First-principles data

Q: What does r2SCAN+rVV10 give for NiCp2 adsorbed on bare anatase TiO2(101) (adsorbed without dissociation, 0.86/nm²) (remark: the gap nearly closes, so it's sensitive to the cell and method)?
A: The deformation energy of the surface is 0.11 eV, the deformation energy of the adsorbate is 0.04 eV, the interaction energy of the deformed adsorbate and surface is -0.90 eV and the nonlocal dispersion term of the adsorption energy is -0.39 eV.

Task: estimate the r2SCAN+rVV10 result for atomic F adsorbed on Si(111), with one Cl on each top Si atom (adsorbate loading of 0.87 per nm²) (remark: a bond of the surface opens).
Answer: deformation energy of the surface 2.25 eV, interaction energy of the deformed adsorbate and surface -5.17 eV, nonlocal dispersion term of the adsorption energy -0.11 eV, zero-point energy change on adsorption 0.07 eV and highest harmonic wavenumber of the adsorbate 788 cm-1

Q: What does r2SCAN+rVV10 give for Hf(NMe2)4 adsorbed on Ru(0001), with a full layer of H in fcc hollows (coverage 0.99 per nm², intact) (remark: partly dissociated, with a bond stretched by over 18%; a bond of the surface opens)?
A: The deformation energy of the surface is 2.24 eV, the deformation energy of the adsorbate is 3.43 eV, the interaction energy of the deformed adsorbate and surface is -7.20 eV and the nonlocal dispersion term of the adsorption energy is -1.28 eV.

Q: What does r2SCAN+rVV10 give for NMe3 adsorbed on W(110), with half a layer of O in threefold hollows (2×1) (adsorbed without dissociation, 0.88/nm²)?
A: The deformation energy of the surface is 0.31 eV, the deformation energy of the adsorbate is 0.08 eV, the interaction energy of the deformed adsorbate and surface is -1.40 eV and the nonlocal dispersion term of the adsorption energy is -0.48 eV.

Q: What does r2SCAN+rVV10 give for Hf(NMe2)4 adsorbed on hydroxylated monoclinic HfO2(-111), with 2.3 terminal OH and 2.3 bridging OH per nm² (adsorbed without dissociation, 0.76/nm²) (remark: at best metastable, as a reacted form is lower in r2SCAN+rVV10)?
A: The deformation energy of the surface is 1.52 eV, the deformation energy of the adsorbate is 3.13 eV, the interaction energy of the deformed adsorbate and surface is -7.75 eV and the nonlocal dispersion term of the adsorption energy is -1.19 eV.

Task: estimate the r2SCAN+rVV10 result for MeOH adsorbed on amorphous Al2O3 with 7.2 F per nm² (adsorbed without dissociation, 0.90/nm²) (remark: one small patch, and a learned potential made the glass; the surface is metastable, as it has a lower form).
Answer: deformation energy of the surface 0.39 eV, deformation energy of the adsorbate 0.05 eV, interaction energy of the deformed adsorbate and surface -2.02 eV, nonlocal dispersion term of the adsorption energy -0.16 eV, zero-point energy change on adsorption 0.09 eV and highest harmonic wavenumber of the adsorbate 3782 cm-1

Task: estimate the r2SCAN+rVV10 result for SiH2Cl2(ads) on bare cubic-phase TaN(100), distorted (adsorbed without dissociation, 0.65/nm²) (remark: the thin slab distorts; the surface is metastable, as it has a lower form; at best metastable, as a reacted form is lower in r2SCAN+rVV10).
Answer: deformation energy of the surface 0.47 eV, deformation energy of the adsorbate 2.82 eV, interaction energy of the deformed adsorbate and surface -5.86 eV, nonlocal dispersion term of the adsorption energy -0.44 eV, zero-point energy change on adsorption 0.02 eV and highest harmonic wavenumber of the adsorbate 2255 cm-1

Q: What does r2SCAN+rVV10 give for Ta(NMe2)5 adsorbed on bare Cu(111) (adsorbed without dissociation, 0.67/nm²)?
A: The deformation energy of the surface is 0.00 eV, the deformation energy of the adsorbate is 0.10 eV, the interaction energy of the deformed adsorbate and surface is -1.33 eV and the nonlocal dispersion term of the adsorption energy is -0.86 eV.

Task: estimate the r2SCAN+rVV10 result for SiMe3(NHSiMe3) adsorbed on bare Mo(110) (coverage 0.89 per nm², intact).
Answer: deformation energy of the surface 0.18 eV, deformation energy of the adsorbate 0.45 eV, interaction energy of the deformed adsorbate and surface -1.70 eV and nonlocal dispersion term of the adsorption energy -0.83 eV

Task: estimate the r2SCAN+rVV10 result for atomic H adsorbed on GaN(0001), with three Cl for every four top Ga atoms (coverage 0.95 per nm²) (remark: the slab has an unscreened polarization field; a bond of the surface opens).
Answer: deformation energy of the surface 2.09 eV, interaction energy of the deformed adsorbate and surface -3.00 eV, nonlocal dispersion term of the adsorption energy 0.00 eV, zero-point energy change on adsorption 0.29 eV and highest harmonic wavenumber of the adsorbate 3042 cm-1

Task: estimate the r2SCAN+rVV10 result for adsorbed N2H4 on clean RuAl(110) (adsorbed without dissociation, 1.00/nm²).
Answer: deformation energy of the surface 0.15 eV, deformation energy of the adsorbate 0.34 eV, interaction energy of the deformed adsorbate and surface -2.14 eV, nonlocal dispersion term of the adsorption energy -0.27 eV, zero-point energy change on adsorption 0.08 eV and highest harmonic wavenumber of the adsorbate 3521 cm-1

Q: What does r2SCAN+rVV10 give for XeF2 adsorbate on non-crystalline InGaZnO4 with an areal density of 6.9 OH groups per nm² (adsorbed without dissociation, 0.86/nm²) (remark: one small patch, and a learned potential made the glass; the surface is metastable, as it has a lower form; at best metastable, as a reacted form is lower in r2SCAN+rVV10)?
A: The deformation energy of the surface is 0.16 eV, the deformation energy of the adsorbate is 0.01 eV, the interaction energy of the deformed adsorbate and surface is -0.91 eV, the nonlocal dispersion term of the adsorption energy is -0.25 eV, the zero-point energy change on adsorption is 0.01 eV and the highest harmonic wavenumber of the adsorbate is 511 cm-1.

Task: estimate the r2SCAN+rVV10 result for B2H6 on bare NiSi(010), Miller indices referred to the Pnma cell with b as the short axis (adsorbed without dissociation, 0.89/nm²) (remark: the thin slab distorts; the surface is metastable, as it has a lower form; at best metastable, as a reacted form is lower in r2SCAN+rVV10; a bond of the surface opens).
Answer: deformation energy of the surface 0.58 eV, deformation energy of the adsorbate 0.78 eV, interaction energy of the deformed adsorbate and surface -2.22 eV and nonlocal dispersion term of the adsorption energy -0.20 eV

Task: estimate the r2SCAN+rVV10 result for CH2F2 adsorbed on α-cristobalite SiO2(101) with 4.9 single silanols per nm² (coverage 0.61 per nm², intact).
Answer: deformation energy of the surface 0.05 eV, deformation energy of the adsorbate 0.01 eV, interaction energy of the deformed adsorbate and surface -0.42 eV, nonlocal dispersion term of the adsorption energy -0.14 eV, zero-point energy change on adsorption 0.03 eV and highest harmonic wavenumber of the adsorbate 3143 cm-1

Task: estimate the r2SCAN+rVV10 result for EtCOOH adsorbed on bare Rh(111) (coverage 1.01 per nm², intact).
Answer: deformation energy of the surface 0.05 eV, deformation energy of the adsorbate 0.13 eV, interaction energy of the deformed adsorbate and surface -1.25 eV and nonlocal dispersion term of the adsorption energy -0.34 eV

Task: estimate the r2SCAN+rVV10 result for InMe3 adsorbed on β-Si3N4(0001) with 6.0 NH2 and 6.0 NH per nm² (coverage 0.67 per nm², intact).
Answer: deformation energy of the surface 0.25 eV, deformation energy of the adsorbate 0.19 eV, interaction energy of the deformed adsorbate and surface -1.52 eV and nonlocal dispersion term of the adsorption energy -0.33 eV

Q: What does r2SCAN+rVV10 give for HNMe2 adsorbed on a free sheet of graphene (adsorbed without dissociation, 0.77/nm²)?
A: The deformation energy of the surface is 0.00 eV, the deformation energy of the adsorbate is 0.00 eV, the interaction energy of the deformed adsorbate and surface is -0.31 eV and the nonlocal dispersion term of the adsorption energy is -0.19 eV.

Task: estimate the r2SCAN+rVV10 result for ethanethiol (EtSH) on the bare (10-10) facet of AlN (adsorbed without dissociation, 1.08/nm²) (remark: at best metastable, as a reacted form is lower in r2SCAN+rVV10).
Answer: deformation energy of the surface 0.13 eV, deformation energy of the adsorbate 0.05 eV, interaction energy of the deformed adsorbate and surface -1.60 eV and nonlocal dispersion term of the adsorption energy -0.27 eV

Q: What does r2SCAN+rVV10 give for BCl3 on hydroxyl-covered rutile SnO2 (110) with μ1-OH and bridging OH densities of 4.7 and 4.7 nm⁻², respectively (adsorbed without dissociation, 0.78/nm²)?
A: The deformation energy of the surface is 1.03 eV, the deformation energy of the adsorbate is 1.63 eV, the interaction energy of the deformed adsorbate and surface is -3.97 eV, the nonlocal dispersion term of the adsorption energy is -0.33 eV, the zero-point energy change on adsorption is 0.03 eV and the highest harmonic wavenumber of the adsorbate is 966 cm-1.

Q: What does r2SCAN+rVV10 give for adsorbed H2O on clean GaP(110) (adsorbed without dissociation, 0.80/nm²)?
A: The deformation energy of the surface is 0.17 eV, the deformation energy of the adsorbate is 0.02 eV, the interaction energy of the deformed adsorbate and surface is -1.28 eV, the nonlocal dispersion term of the adsorption energy is -0.11 eV, the zero-point energy change on adsorption is 0.10 eV and the highest harmonic wavenumber of the adsorbate is 3490 cm-1.

Q: What does r2SCAN+rVV10 give for NMe3 adsorbed on bare Ge(100), with buckled dimers (p(2×2)) (adsorbed without dissociation, 0.78/nm²)?
A: The deformation energy of the surface is 0.19 eV, the deformation energy of the adsorbate is 0.06 eV, the interaction energy of the deformed adsorbate and surface is -1.81 eV and the nonlocal dispersion term of the adsorption energy is -0.34 eV.

Task: estimate the r2SCAN+rVV10 result for HF adsorbed on fluorinated β-Ga2O3(010), with 2.9 terminal F and 8.7 bridging F per nm² (coverage 0.73 per nm², intact) (remark: the surface is metastable, as it has a lower form).
Answer: deformation energy of the surface 0.35 eV, deformation energy of the adsorbate 0.32 eV, interaction energy of the deformed adsorbate and surface -2.04 eV, nonlocal dispersion term of the adsorption energy -0.10 eV, zero-point energy change on adsorption 0.07 eV and highest harmonic wavenumber of the adsorbate 2099 cm-1

Task: estimate the r2SCAN+rVV10 result for atomic F adsorbed on bare ZrN(100) (coverage 0.73 per nm²) (remark: the program warned about an electronic state).
Answer: deformation energy of the surface 0.47 eV, interaction energy of the deformed adsorbate and surface -6.65 eV, nonlocal dispersion term of the adsorption energy -0.02 eV, zero-point energy change on adsorption 0.05 eV and highest harmonic wavenumber of the adsorbate 545 cm-1

Task: estimate the r2SCAN+rVV10 result for CF2 on hydroxylated wz-ZnO(10-10) (3.0 terminal OH, 3.0 bridging OH, 3.0 H2O per nm²) (adsorbed without dissociation, 0.75/nm²) (remark: at best metastable, as a reacted form is lower in r2SCAN+rVV10; a bond of the surface opens).
Answer: deformation energy of the surface 2.09 eV, deformation energy of the adsorbate 0.43 eV, interaction energy of the deformed adsorbate and surface -4.50 eV, nonlocal dispersion term of the adsorption energy -0.23 eV, zero-point energy change on adsorption 0.10 eV and highest harmonic wavenumber of the adsorbate 1129 cm-1